Simulation summary

- rhombohedral RhCo$_2$NiAl$_4$ (R$\bar{3}$m): HSE06 hybrid DFT net spin moment 0.28 μB per atom
- NbWCo6 (P-6m2), neutral C interstitial, 24-atom cell, from the pure elements: HSE06 hybrid DFT (remark: doubtful: it includes the strain energy of another functional's geometry) formation enthalpy -4.05 eV
- trigonal Mo$_2$V$_2$S$_3$Te$_5$ (P3m1): SOGGA density of states within about 0.4 eV of the Fermi energy 0.380 states/eV per atom, spin polarization near E$_F$ -19.56 %, largest atomic spin magnetic moment 0.863 μB
- monoclinic Ge$_{10}$Si$_5$C (Pm): r2SCAN meta-GGA density of states within about 0.4 eV of the Fermi energy 0.072 states/eV per atom